| Compound | Space group | System | Functional | Remark | Result |
|---|---|---|---|---|---|
| InZn2Mg5 | Fmmm | neutral magnesium-site vacancy (4-fold site), 32-atom supercell | PBEsol | - | D(E) averaged from about 0.4 eV below to about 0.4 eV above EF 0.381 states/eV per atom |
| SnPdBa | P213 | neutral tin interstitial, 24-atom supercell | BLYP | - | D(E) averaged from about 0.4 eV below to about 0.4 eV above EF 0.454 states/eV per atom |
| ZnCuRhLa | R3m | neutral rhodium antisite on the lanthanum site, 32-atom supercell | PBEsol | - | D(E) averaged from about 0.4 eV below to about 0.4 eV above EF 0.510 states/eV per atom |
| InY5Se4 | I4/m | neutral yttrium interstitial, 30-atom supercell | PBEsol | - | D(E) averaged from about 0.4 eV below to about 0.4 eV above EF 0.432 states/eV per atom |
| Ni2ScP2 | P-3m1 | niobium replacing scandium, site fraction 1/6 | r2SCAN+SOC | - | D(E) averaged from about 0.4 eV below to about 0.4 eV above EF 0.663 states/eV per atom |
| Zr5TaN6 | Pm | S substituting for N (next to 1 Ta and 5 Zr), 1 in 12 | HSEsol | - | D(E) averaged from about 0.4 eV below to about 0.4 eV above EF 0.276 states/eV per atom |
| ZnPdRh2Sc4 | R-3m | - | PBEsol | - | D(E) averaged from about 0.4 eV below to about 0.4 eV above EF 0.605 states/eV per atom |
| GaHf2C | P63/mmc | indium replacing gallium, site fraction 1/8 | HISS | - | D(E) averaged from about 0.4 eV below to about 0.4 eV above EF 0.225 states/eV per atom |
| GaZn3Sr4 | Pmm2 | neutral zinc-site vacancy (site 3 of 3), 32-atom supercell | PBEsol | - | D(E) averaged from about 0.4 eV below to about 0.4 eV above EF 0.844 states/eV per atom |
| La8As5P | I-4 | antimony replacing arsenic (site 2 of 2), Sb doping level: 10% | rev-vdW-DF2 | - | D(E) averaged from about 0.4 eV below to about 0.4 eV above EF 0.816 states/eV per atom |
| WPd4Au | Pmmm | Ni substituting for Pd (next to 4 Au, 7 Pd and 1 W), 1 in 24 | HSE12s | - | D(E) averaged from about 0.4 eV below to about 0.4 eV above EF 0.413 states/eV per atom |
| Ca2Zn4Ga3Al | P-4m2 | Cd substituting for Zn (site 2 of 3), 1 in 16 | r2SCAN | - | D(E) averaged from about 0.4 eV below to about 0.4 eV above EF 0.320 states/eV per atom |
| V8TiHfSi6 | C2 | neutral vanadium-site vacancy, 32-atom supercell | PBEsol | - | D(E) averaged from about 0.4 eV below to about 0.4 eV above EF 0.801 states/eV per atom |
| RhWV2 | P4/mmm | ruthenium replacing rhodium, site fraction 1/8 | r2SCAN | - | D(E) averaged from about 0.4 eV below to about 0.4 eV above EF 1.001 states/eV per atom |
| Al3Zr12Sc | P4/mmm | neutral zirconium-site vacancy (site 5 of 5), 32-atom supercell | PBEsol | - | D(E) averaged from about 0.4 eV below to about 0.4 eV above EF 1.075 states/eV per atom |
| Pt6CoMn | P4/mmm | gallium replacing cobalt, site fraction 1/4 | r2SCAN | not the ground state | D(E) averaged from about 0.4 eV below to about 0.4 eV above EF 0.740 states/eV per atom; spin polarisation in the vicinity of the Fermi level -2.76 %; largest on-site spin moment 4.176 μB |
| hexagonal WC | P-6m2 | Lu substituting for W, 1 in 18 | HSE06 | doubtful: the average over energy may be far from the value at the Fermi level itself, and can even change the other way | D(E) averaged from about 0.4 eV below to about 0.4 eV above EF 0.229 states/eV per atom |
| SnAgLu | P31m | - | HISS | - | D(E) averaged from about 0.4 eV below to about 0.4 eV above EF 0.111 states/eV per atom |
| InNi2PdSb | P3m1 | - | HSE06 | - | D(E) averaged from about 0.4 eV below to about 0.4 eV above EF 0.376 states/eV per atom |
| Ti3ZrSe8 | R-3m | - | LDA | - | D(E) averaged from about 0.4 eV below to about 0.4 eV above EF 0.316 states/eV per atom |
| bismuth oxytelluride (Bi2O2Te) | I4/mmm | tantalum replacing bismuth, site fraction 1/10 | PBEsol | - | D(E) averaged from about 0.4 eV below to about 0.4 eV above EF 0.243 states/eV per atom |
| zirconium monotelluride (ZrTe) | P-6m2 | hafnium replacing zirconium, site fraction 1/18 | PBEsol | - | D(E) averaged from about 0.4 eV below to about 0.4 eV above EF 0.245 states/eV per atom |
| GaCo3C | Pm-3m | silicon replacing gallium, site fraction 1/7 | r2SCAN | - | D(E) averaged from about 0.4 eV below to about 0.4 eV above EF 0.747 states/eV per atom |
| Sn2TiTe5Se | Cm | - | LDA | - | D(E) averaged from about 0.4 eV below to about 0.4 eV above EF 0.698 states/eV per atom |
| Au7Pd3 | C2/m | platinum replacing gold (site 3 of 4), Pt doping level: 14.3% | WC | - | D(E) averaged from about 0.4 eV below to about 0.4 eV above EF 0.655 states/eV per atom |
| AlZn3Cu4Ca2 | P-4m2 | lead replacing aluminum, site fraction 1/4 | BEEF-vdW | - | D(E) averaged from about 0.4 eV below to about 0.4 eV above EF 0.455 states/eV per atom |
| AlIn2N2As | Imm2 | mercury replacing indium, site fraction 1/10 | r2SCAN+SOC | - | D(E) averaged from about 0.4 eV below to about 0.4 eV above EF 0.087 states/eV per atom |
| SrPt5 | P6/mmm | neutral Pt vacancy (6-fold site), 36-atom cell | HSE06 | - | D(E) averaged from about 0.4 eV below to about 0.4 eV above EF 0.527 states/eV per atom |
| Pd14VMg | P4/mmm | - | r2SCAN | - | D(E) averaged from about 0.4 eV below to about 0.4 eV above EF 1.124 states/eV per atom; spin polarisation in the vicinity of the Fermi level 20.21 %; largest on-site spin moment 1.692 μB |
| BaIrRhCu | R3m | neutral Cu interstitial, 32-atom cell | PBEsol | - | D(E) averaged from about 0.4 eV below to about 0.4 eV above EF 0.889 states/eV per atom; spin polarisation in the vicinity of the Fermi level -3.87 %; largest on-site spin moment 0.207 μB |
| AlV3 | P4/mmm | titanium replacing vanadium (9-fold site), site fraction 1/24 | r2SCAN+rVV10 | - | D(E) averaged from about 0.4 eV below to about 0.4 eV above EF 0.786 states/eV per atom |
| WMoSi3C5 | Cm | - | r2SCAN | - | D(E) averaged from about 0.4 eV below to about 0.4 eV above EF 0.321 states/eV per atom; enthalpy of mixing ΔH_mix from the Imm2 end members W2Si3C5 and Mo2Si3C5 0.355 meV per atom |